Calculated properties

| crystal | case | method | remark | (0/1-) thermodynamic transition level below the conduction band edge [eV] | (1-/2-) thermodynamic transition level below the conduction band edge [eV] | (0/1-) thermodynamic transition level above the valence band edge [eV] | (1-/2-) thermodynamic transition level above the valence band edge [eV] |
|---|---|---|---|---|---|---|---|
| O_i in a-InGaZnO4 (quench rate 270 K/ps) | at a site where it rests at charge 0 as a peroxide ion, with O bonded to Zn at 1.94 Å, Zn at 1.98 Å, and O bonded to Zn at 1.93 Å, In at 2.15 Å | DD-PBE0 | a learned potential made the glass; not checked against measurements, and a related check on crystals missed; a single hole may be bound too weakly; one site in one model | 1.07 | 1.13 | 2.27 | 2.21 |